Computed values

1. splitting of chemisorbed CH<sub>2</sub>N into adsorbed HCN and a hydrogen adatom on Si-terminated MoSi<sub>2</sub>(112) with the tetragonal structure: harmonic transition-state theory on r2SCAN+rVV10//rev-vdW-DF2 (remark: the same calculation in rev-vdW-DF2 missed its lab check on barriers; the surface itself rearranges; the barrier may be too low, as DFT didn't follow the whole path) log10 of the reverse rate constant in s⁻¹ at 300 °C, per site at unit coverages 1.4
2. H<sub>2</sub> dissociation (H<sub>2</sub>* → 2 H*) on Ru(10-15) with 5.9 preadsorbed C<sub>2</sub>H<sub>5</sub> per nm², slab cell with a surface area of 1.35 nm²: harmonic transition-state theory on RPBE//rev-vdW-DF2 (remark: the layer rearranges into a lower form than its reference; the barrier may be too high, as the path starts above the reactants' lowest state; counts from the reactant's rearranged layer; the top may be too high, as its layer is in a higher form than the reactant's; the search may have missed a lower arrangement of the layer) log10 of the reverse rate constant in s⁻¹ at 300 °C, per site at unit coverages -0.8
3. reaction TiBr4* + Si* → TiBr3* + SiBr* on Si-terminated C54-TiSi2(111): harmonic transition-state theory on optB88-vdW//rev-vdW-DF2 (remark: the same calculation in rev-vdW-DF2 missed its lab check on barriers; the barrier may be too low, as DFT didn't follow the whole path) log10 of the reverse rate constant in s⁻¹ at 300 °C, per site at unit coverages 7.9
4. the reaction Mo(cyclo[CCHCHCHCH])(CO)2(NO)* → Mo(CO)2(NO)* + cyclo[CCHCHCHCH]* on Mo(110): harmonic transition-state theory on RPBE//rev-vdW-DF2 (remark: the barrier may be far too high, as the path may not begin at the reactant's lowest pose; DFT didn't follow the whole path) log10 of the reverse rate constant in s⁻¹ at 300 °C, per site at unit coverages -6.7
5. splitting of chemisorbed CH<sub>2</sub>OH into adsorbed HCHO and a hydrogen adatom on Si-terminated TaSi<sub>2</sub>(10-12): harmonic transition-state theory on r2SCAN+rVV10//rev-vdW-DF2 (remark: the same calculation in rev-vdW-DF2 missed its lab check on barriers; the surface itself rearranges) log10 of the reverse rate constant in s⁻¹ at 300 °C, per site at unit coverages 0.3
6. bond-breaking step that turns adsorbed CoH(PF<sub>3</sub>) into adsorbed Co(PF<sub>3</sub>) plus hydrogen adatom on Al/Co-terminated CoAl(110): harmonic transition-state theory on RPBE//rev-vdW-DF2 (remark: the program warned about an electronic state) log10 of the reverse rate constant in s⁻¹ at 300 °C, per site at unit coverages 12.1
7. the reaction hfac* + NH3* → Hhfac* + NH2* on Rh(211), Hhfac: hexafluoroacetylacetone (enol), hfac: hexafluoroacetylacetonate: harmonic transition-state theory on r2SCAN+rVV10//rev-vdW-DF2 (remark: the same calculation in rev-vdW-DF2 missed its lab check on barriers; the slab's lower magnetic state isn't used) log10 of the reverse rate constant in s⁻¹ at 300 °C, per site at unit coverages 3.9